{"formula": "IrN2", "sg": "P21/c", "case": "Cr substituting for Ir, 1 in 16", "xc": "MACE-MPA-0 (machine-learned potential)", "remark": "doubtful", "ΔE_sub [eV]": -1.83}
{"formula": "hexagonal LaCu₂Al₃", "sg": "P6/mmm", "case": "Pd_Cu, 1 in 18", "xc": "GGA-PBEsol", "ΔE_sub [eV]": -1.28}
{"formula": "Sc5Ga3", "sg": "C2/m", "case": "Lu substituting for Sc (site 3 of 4), 1 in 20", "xc": "BLYP", "remark": "doubtful: it includes the strain energy of another functional's geometry", "ΔE_sub [eV]": 0.08}
{"formula": "orthorhombic SrCaMnSe₃", "sg": "Cmcm", "case": "Fe_Mn, 1 in 6", "xc": "GGA-PBEsol", "remark": "not the ground state", "ΔE_sub [eV]": 0.80}